At the RPBE//rev-vdW-DF2 level, atomic O adsorbed on Ir(211) precovered with 1.6 hfac per nm² (1.82 nm² cell, hfac: hexafluoroacetylacetonate) (remark: the same calculation in rev-vdW-DF2 missed its lab check on clean surfaces) shows a formation energy (against H2O(g) and H2(g)) of 0.21 eV.
According to LAK + Landauer transport, Ta at the Σ3 STGB (boundary plane (111), tilt axis [11̄0]) in bcc W (W-site substitution, solute areal density 2.87 nm⁻²) (remark: the same calculation in r2SCAN missed its lab check on pure metals' clean boundaries; the functionals differ widely on the added resistance; may not be converged) has a specific resistance added to the clean boundary's of 0.020 fΩ m², a specific resistance of 1.69 fΩ m², a mean electron reflection probability of 55.5 % and a Landauer conductance per area of 0.3280 ×10¹⁵ S/m².
At the HSE06 hybrid DFT level, a silicon–magnesium defect pair (Si(C)–Mg(C)) in diamond (carbon) (minimum-energy configuration at every charge state) shows a lowest principal value of the elastic dipole (positive if it expands the crystal) (charge +1, Fermi level at the valence band top) of 14.6 eV, a middle principal value of the elastic dipole (positive if it expands the crystal) (charge +1, Fermi level at the valence band top) of 60.6 eV and a highest principal value of the elastic dipole (positive if it expands the crystal) (charge +1, Fermi level at the valence band top) of 62.9 eV.
According to HSE06 hybrid DFT, N on O's site next to a vacancy of Al in θ-Al2O3 (C2/m) (charge -2, spin 1, on the Al site with 4 O at a mean 1.77 Å and the O site with 3 Al at a mean 1.83 Å, about Cs symmetry, nucleus: O with 3 Al at 1.76 to 1.85 Å, 2.7 Å from the atom with the most spin, mean of 2 alike) has a net p spin on the atom (in its PAW sphere) of 0.017 electrons.
At the r2SCAN meta-GGA level, a Zn atom (bonded to 4 O; 3.72 Å from the defect) at an O vacancy holding one H (charge +1; as H on metal; the missing O was bonded to 2 Ga and 1 Zn; nearest metals Ga at 2.1 Å, Zn at 2.3 Å, Ga at 2.4 Å, Ga at 3.0 Å and Zn at 3.2 Å) in amorphous Ga-Zn oxide (Ga:Zn = 1:2) (remark: not checked against measurements; a learned potential made the glass; includes a lasting rearrangement of the glass; without the cell's charged background, about 0.2 eV higher per unit of positive charge; with the core hole its sign may differ) shows an initial-state Zn 1s binding-energy shift (relative to its element's mean in the defect-free film) of -0.01 eV and an initial-state Zn 1s binding-energy shift (relative to the same atom without the defect) of 0.08 eV.
At the transition-state theory on r2SCAN+rVV10 level, a single Sn adatom on monolayer h-BN (remark: this method missed its lab check on barriers) shows a rate per path of hopping in the easiest direction (25 °C) of 9.8e+08 s⁻¹, a rate per path of hopping in the easiest direction (100 °C) of 4.9e+09 s⁻¹, a rate per path of hopping in the easiest direction (250 °C) of 3e+10 s⁻¹ and a rate per path of hopping in the easiest direction (400 °C) of 8.4e+10 s⁻¹.
According to ωB97M-V//r2SCAN+rVV10, SiH2(NHtBu)2 adsorbed on GaN(0001), with NH2 on three in four of the top Ga atoms and NH3 on the rest (molecularly adsorbed at 0.95 per nm²) (remark: not checked against measurements; the slab has an unscreened polarization field) has an adsorption energy (negative if bound) of -0.86 eV.
At the DD-PBE0 on HSE06 geometries level, a tungsten–silicon defect pair (W(Hf)–Si(Hf)) in hafnium zirconate (Pc, #7) (polar orthorhombic phase, Hf and Zr in alternate (001) planes, charge -1, spin 3/2, about C1 symmetry, nucleus: Zr with 7 O at 2.06 to 2.30 Å, 3.34 Å from the atom with the most spin) (remark: hardly checked against measurements for such a metal; the isotropic part lacks core polarization) shows an axial ⁹¹Zr hyperfine coupling b (A∥ = a + 2b) of 0.27 MHz.
According to rev-vdW-DF2, a 4-atom Ti cluster on the bare, p(2×2)-reconstructed Si(100) surface with buckled dimers (most stable cluster geometry obtained, surface reaction not included) (remark: the same calculation in r2SCAN+rVV10 missed its lab check; may include a change of the surface itself; an atom lies within the surface; the intact adatom is only metastable; a much lower form may have been missed; the flat form isn't level) has a binding energy per atom against isolated adatoms (positive if bound) of -0.02 eV.
At the DFT (PBEsol) level, a single Bi adatom at an A step (with a square microfacet) of Cu(111) shows an energy at the step's foot relative to the terrace of -0.866 eV.
At the r2SCAN meta-GGA level, a calcium–beryllium defect pair (Ca(Ga)–Be(Ga)) in monoclinic gallium sesquioxide (net charge 0, at one Ga lattice position having 4 O atoms 1.84 to 1.87 Å away and another having 6 O atoms 1.94 to 2.08 Å away) (remark: such values missed their lab check) shows an initial-state O 1s binding-energy shift from the perfect crystal (one atom 3.3 Å from the defect's centre, the higher in value of 2 sorts there) of -0.29 eV, an initial-state O 1s binding-energy shift from the perfect crystal (one atom 4.0 Å from the defect's centre) of -0.53 eV, an initial-state O 1s binding-energy shift from the perfect crystal (one atom 4.3 Å from the defect's centre) of -0.01 eV and an initial-state O 1s binding-energy shift from the perfect crystal (one atom 4.7 Å from the defect's centre) of 0.23 eV.
According to binary-encounter-Bethe (BEB) theory on G0W0 levels//ωB97X-D3(BJ), gaseous POCl (name: chlorooxophosphorus) (remark: not checked against measurements) has a total electron-impact ionization cross section at 12 eV of 0.0604 Å², a total electron-impact ionization cross section at 15 eV of 0.774 Å², a total electron-impact ionization cross section at 20 eV of 2.54 Å², a total electron-impact ionization cross section at 30 eV of 5.08 Å², a total electron-impact ionization cross section at 50 eV of 7.24 Å² and a total electron-impact ionization cross section at 70 eV of 7.74 Å².
At the RPBE on r2SCAN geometries level, the recoil ejection of MgF4 from the surface of MgO(100) after 2.8 per nm² O-to-2 F replacements on the bare surface (kick along the outward normal to the group MgF4 as a whole with ligands that it shared with its neighbours, which has 4 F-Mg bonds to the surface and whose Mg is outermost, 1.41 nm² cell at 0 K) (remark: not checked against measurements) shows a frozen-atom removal energy (to take neutral MgF4 far away with every atom frozen) of 14.22 eV.
At the r2SCAN+rVV10 level, the (0001̄) face of 4H-SiC with one H on each top C atom, after adsorbing 4.1 HF units per nm² (periodic surface cell, 0.98 nm² in area) (remark: a rebuilt layer, which a real surface needn't reach; on the hexagonally stacked one of this polytype's two terraces; this method missed its lab check on level shifts) shows a shift of the vacuum level from the unmodified surface (against the potential deep in the slab) of 1.28 eV.
At the LAK on r2SCAN geometries level, an In atom (bonded to 6 O; 3.81 Å from the defect) at an O vacancy holding two H (charge 0; as two H on metals; the missing O was bonded to 2 In and 2 Zn; nearest metals Zn at 1.9 Å, In at 2.4 Å, Zn at 2.6 Å, In at 2.8 Å and Zn at 3.0 Å) in amorphous In-Zn oxide (In:Zn = 1:2) (remark: such values missed their lab check, which had only other elements; a learned potential made the glass; the sign means little, as η is near 1) shows a quadrupole coupling C_Q of ¹¹⁵In of -181 MHz.
According to PBEsol on HSE06 geometries, a cadmium-on-silicon substitution (Cd(Si)) in α-quartz silicon(IV) oxide (P3₂21, #154) (charge +2, spin 2, about C2 symmetry, nucleus: O with 2 Si at 1.59 to 1.63 Å, 2.49 Å from the atom with the most spin, mean of 2 alike) (remark: a lower, rearranged state exists; the ground state is unsure) has an isotropic ¹⁷O hyperfine coupling a of -1.15 MHz, an axial ¹⁷O hyperfine coupling b (A∥ = a + 2b) of -4.44 MHz, a quadrupole coupling eQVzz/h of ¹⁷O of -3.85 MHz and a net spin on the atom (in its Voronoi cell) of 0.106 electrons.